Calculated properties

When vanadium substituting for indium in ordered In0.25Al0.75As (space group P-43m) (ordered phase of the alloy) is calculated with r²SCAN, the nearest-neighbor V-As distance (charge state +1) is 2.45 Å, the off-center displacement of V (charge state +1) is 0.02 Å, the nearest-neighbor V-As distance (charge state 0) is 2.49 Å, the off-center displacement of V (charge state 0) is 0.01 Å, the nearest-neighbor V-As distance (charge state -1) is 2.51 Å and the off-center displacement of V (charge state -1) is 0.12 Å.